Computed values

compound & symmetry & case & method & remark & result \\
\hline
Mg6BiSbN & F-43m & - & HSE & - & computed bandgap energy 0.0 eV \\
C14H6Mn2O6 & P-1, #2 & at 1.5 GPa & HSE06+D3 & doubtful & mh* (harmonic average over directions) 7.015 m_0 \\
Pt3Mg5 & Cmmm, #65 & - & r²SCAN & - & ρ_calc 8.930 g/cc; average nearest-neighbor distance 2.735 Å; cell parameter along the b axis 8.681 Å; unit-cell edge length c 4.312 Å; avg. 1NN shell distance (Pt site) 2.792 Å \\
SnMg6O8 & Fm-3m, #225 & +1.5% biaxial strain in the (001) plane & HSE & doubtful & mh* (harmonic average over directions) 1.502 m_0 \\
1T-NbS2 & P-3m1, #164 & - & PBEsol+DMFT & - & largest local d moment surviving at long times in the paramagnet 0.161 μ_B; largest instantaneous d-electron local moment 1.676 μ_B; effective mass enhancement 1.117 \\
MoNiAg2Al6 & Amm2 & at 3 GPa & GGA-PBEsol & - & DOS near EF (about ±0.2 eV) 0.332 states/eV per atom \\
Pb3BaS4 & Cmmm, #65 & - & PET-OMat-S (machine-learned potential) & - & mean atomic volume 29 Å3/atom \\
AuNi3C & Pm-3m, #221 & on the lattice of Ni3AuO & r²SCAN+rVV10 & - & magnetic moment 0.2 μB per atom \\
InVNbC & P-3m1, #164 & - & HSE & - & DOS near EF (about ±0.2 eV) 0.433 states/eV per atom; G_VRH 110.0 GPa; polycrystalline Young's modulus (Hill) 269.7 GPa; C11 311.5 GPa; C12 87.24 GPa; C13 97.11 GPa \\
Co5Ti & F-43m, #216 & +1.5% biaxial strain in the (001) plane & r²SCAN & doubtful & computed bandgap energy 0.0 eV \\
Cu2Na4I5Cl & C2/m, #12 & - & AM05 & - & mh* (harmonic average over directions) 1.066 m_0 \\
TaRu4Al3 & P4/mmm & - & r²SCAN & - & DOS near EF (about ±0.2 eV) 0.490 states/eV per atom; G_VRH 126.1 GPa; polycrystalline Young's modulus (Hill) 321.6 GPa; C11 413.4 GPa; C12 145.7 GPa; C13 152.8 GPa \\